DFT results

orthorhombic tungsten dioxide, temperature: 300 | HSE06 hybrid DFT | lattice thermal conductivity along the c axis at 300 K (BTE, HSE06) 23.01 W/mK | HSE06 gain in phonon thermal conductivity at 300 K on removing isotope scattering 1.9 %
Hf$_{2}$ScNi$_{3}$CsTe$_{6}$ [P31m], temperature: 300 | HSE06 hybrid DFT | lattice thermal conductivity along the c axis at 300 K (BTE, HSE06) 0.17 W/mK
chalcopyrite-type LiPN$_{2}$, temperature: 300 | HSE06 hybrid DFT | lattice thermal conductivity along the c axis at 300 K (BTE, HSE06) 48.53 W/mK
LuHO [F-43m], temperature: 300 | HSE06 hybrid DFT | lattice thermal conductivity along the c axis at 300 K (BTE, HSE06) 31.35 W/mK